Within r2SCAN+rVV10, tetragonal SnF4(001) on a tetragonal AlInAs2(001) [zincblende (100)] substrate is found to have a work of separation (WoS) of 0.54 J/m², a minimum distance across the interface d_min of 2.33 angstrom and an interfacial dipole shift of 2.24 eV. ZnGeN2 (Pna2_1, orthorhombic) was studied in r2SCAN (remark: a coarse k-mesh leaves it low), where its dielectric constant ε(∞) equals 5.4. Within r2SCAN+rVV10, L-Mg2NF(001) on a tetragonal BaTiO3(100) substrate is found to have a work of separation (WoS) of 2.72 J/m², a minimum distance across the interface d_min of 1.98 angstrom and an interfacial dipole shift of -2.27 eV. cubic Sc4C3(110) on a tetragonal LaOF(100) substrate was studied in r2SCAN+rVV10, where its work of separation (WoS) equals 1.80 J/m², its minimum distance across the interface d_min equals 1.97 angstrom and its interfacial dipole shift equals 0.40 eV. Sr5Ge3/Ge(100) was studied in r2SCAN, where its interfacial energy per unit area (γ_int) equals 0.03 J/m². Within r2SCAN+rVV10 with HSE06 band edges, Fe(110) deposited on CaF2(111) (fluorite structure) is found to have a barrier height ΦBn of 3.44 eV. Within r2SCAN+rVV10 with HSE06 band edges, R-3m RbNdS2(0001) on R-3c Al2O3(0001) (remark: 4f levels left out) is found to have a valence band lineup (RbNdS2 measured from Al2O3) of 2.66 eV and a conduction band lineup (RbNdS2 measured from Al2O3) of -2.46 eV. a Hg0.625Mg0.375S0.8125Se0.1875/Zn0.25Cd0.75Se heterostructure, (001) orientation, at the in-plane lattice constant of ZnTe was studied in HSE06 + SOC, where its conduction band lineup (Zn0.25Cd0.75Se measured from Hg0.625Mg0.375S0.8125Se0.1875) equals 0.339 eV, its valence band lineup (Hg0.625Mg0.375S0.8125Se0.1875 measured from Zn0.25Cd0.75Se) equals -0.102 eV, its calculated band gap Eg of Hg0.625Mg0.375S0.8125Se0.1875 equals 1.232 eV and its calculated band gap Eg of Zn0.25Cd0.75Se equals 1.469 eV.